RPA@PBEsol run on Y2FeC2 (No. 12), in the ferromagnetic phase (remark: doubtful: it includes the strain energy of another functional's geometry) finished: E_f = -0.36 eV/atom
GGA-PBEsol run on Ag2Cu2Al (No. 44) finished: E_f = -0.03 eV/atom
MACE-MPA-0 (machine-learned potential) run on Mn2AgSnS4 (No. 121) finished: E_f = -0.42 eV/atom
PET-MAD-S 1.6+D3(BJ) (machine-learned potential) run on CdHg2Zn2Se5 (No. 160), R3m ordering, 12% unlike pairs finished: E_f = -0.56 eV/atom
PET-OMAD-S (machine-learned potential) run on Sn2Si2SbPAs2 (C2) finished: E_f = 0.11 eV/atom
HSE06+D3(BJ) run on Hf2TaSe6 (No. 148) (remark: doubtful: it includes the strain energy of another functional's geometry) finished: E_f = -1.27 eV/atom
r2SCAN+D3(BJ) run on C9H8BrNTe (No. 2) (remark: doubtful: it includes the strain energy of another functional's geometry) finished: E_f = 0.07 eV/atom
LDA run on Fe5Sn (P4/mmm) (remark: doubtful: it includes the strain energy of another functional's geometry) finished: E_f = 0.21 eV/atom